DFT results

Crystal  Symmetry  System  Theory  Remark  Result
reactant complex of the gas-phase reaction MoH2Cp2 + Si(OH)2(OSiH3)2 → MoH(OSi(OH)(OSiH3)2)Cp2 + H2  -  singlet; second reactant: a molecular model of a geminal silanol; surface modeled: silica  PW6B95-D3(BJ)//ωB97X-D3(BJ)  not checked against measurements  ΔH(298 K) relative to separated reactants -47.9 kJ mol⁻¹
clean p(2×2)-reconstructed Si(100) surface with asymmetric dimers  -  band of the antisymmetric C-H stretch of CH3 bonded to N (mixed with the antisymmetric C-H stretch of CH3 bonded to C; the higher in wavenumber of 2 such; 6 modes per cell) at the reacting site after the step Hf(NEtMe)4 → Hf(NEtMe)3* + NEtMe*, supercell cross-section 1.2 nm²  PBEsol  the product may have lower forms  intensity-weighted harmonic frequency ΣI_iω_i/ΣI_i 2981 cm^-1
amorphous InGaZnO4  -  O atom (bonded to 3 In and 1 Ga; 3.10 Å from the defect) at an O vacancy holding two H (charge +2; as one H on metal and a hydroxyl; the missing O was bonded to 3 In and 1 Zn; nearest metals In at 2.0 Å, In at 2.3 Å, In at 2.4 Å, Zn at 2.4 Å and Zn at 3.0 Å)  HSE06 on r2SCAN geometries  such values missed their lab check; a learned potential made the glass  ¹⁷O quadrupole coupling constant (C_Q) -1.97 MHz
ion-pair dissociation of gaseous PtO into Pt⁺ and O⁻ by electron impact  -  -  CCSD(T)//ωB97X-D3(BJ)  not checked against measurements; some of this molecule's thresholds have a large triples correction; includes a large, rough spin-orbit shift  0 K thermochemical threshold energy 11.50 eV
β-Si3N4(0001) (6.0 OH/nm², 6.0 NH/nm²)  -  ordered monolayer of the silanetriol C12H28O3Si (O-H* + R-Si(OH)3 → O-Si(OH)2R* + H2O, R = dodecyl), surface density 4 molecules per nm², 2 in each cell  r2SCAN+rVV10 on rev-vdW-DF2 geometries  not checked against measurements; the silanes aren't cross-linked  per-molecule reaction energy ΔE_r (from the uncoated surface and gaseous reactant, ΔE_r < 0 favorable) -1.24 eV
fcc Ir  Fm-3m  Ru migration by the vacancy mechanism, path: the lowest for long-range travel, on Ir's site, paired with a vacancy of Ir  PBEsol  a rival form or path lies close; this method missed its lab check  E_m(ΔV/V_0 = -1.5%, hydrostatic strain) 3.074 eV; E_m(ΔV/V_0 = +1.5%, hydrostatic strain) 2.832 eV; migration energy at -2% biaxial strain in the (111) plane for the most favorable orientation 3.088 eV; migration energy at +2% biaxial strain in the (111) plane for the most favorable orientation 2.642 eV; migration energy at -1% strain under uniaxial stress along [100], most favorable orientation 2.909 eV; migration energy at +1% strain under uniaxial stress along [100], most favorable orientation 2.780 eV
amorphous In2O3  -  In atom (neighbours O at 2.11, 2.13, 2.14, 2.14 and 2.25 Å; nearest metal In at 3.18 Å; 2.17 Å from the defect) at an O vacancy (charge +1; the missing O was bonded to 4 In; nearest metals In at 1.9 Å, In at 2.2 Å, In at 2.2 Å, In at 2.7 Å and In at 4.0 Å)  HSE06 on r2SCAN geometries  not checked against measurements; a learned potential made the glass; it may ionize in a larger cell; this method's Ga and In couplings were 30 to 70% too small in two measured radicals; the isotropic part lacks core polarization; this form is never the stable one in HSE06  isotropic part of the ¹¹⁵In hyperfine tensor 191 MHz; ¹¹⁵In A-tensor principal value (smallest by absolute value) 180 MHz; A_mid(¹¹⁵In) (hyperfine principal value of intermediate magnitude) 182 MHz; ¹¹⁵In A-tensor principal value (largest by absolute value) 210 MHz
wurtzite GaN containing 20.8 at.% boron relative to total cations  -  fully relaxed, single Ga38B10N48 SQS  r2SCAN+rVV10  not checked against measurements  lattice parameter a 3.041 Å; lattice constant c 5.027 Å